DFT results

Formula & System & Theory & Interatomic distance r(Al-P) for the bond to the departing group [Å] \\
\hline
the third intermediate in the aqueous oxidation of the Al-P bond of Al(OH)2(H2O)-PH2 (a cluster model of AlP) by H2O2 & 3 further explicit waters, etchant at 1 mol/L, multistep oxidation; at this point: with the bond whole and a new group other than water on the metal & B3LYP-D4/C-PCM & 2.808 \\